Calculated properties

Task: estimate the r2SCAN on HSE06 geometries result for a pair made of Ga-site Li and Ga-site Zn in GaN (gallium nitride) (charge -1, spin 1, about Cs symmetry, nucleus: Ga with 4 N at 1.92 to 1.96 Å, 4.78 Å from the atom with the most spin, mean of 2 alike).
Answer: ⁶⁹Ga quadrupole coupling constant 9.88 MHz and net unpaired spin inside the atomic Voronoi polyhedron -0.006 electrons